We ran DFT-r2SCAN on Mg4Zr4ZnCd (space group Cmmm) and found that its mean bond length at the Cd site for 12-fold coordination is 3.053 Å.